Computed values

Within SevenNet-0 (machine-learned potential), BaIn$_{2}$SiGe in I4mm, #107 is found to have an enthalpy of formation of -0.29 eV per atom.